Computed values

With DFT (LDA), we obtain for Fe2Ir2Co2GaSi (space group P-4m2) a net magnetization of 0.96 Bohr magnetons per atom. Calculations on MnNi5P (space group P4/mmm) with WC yield a net magnetization of 0.60 Bohr magnetons per atom.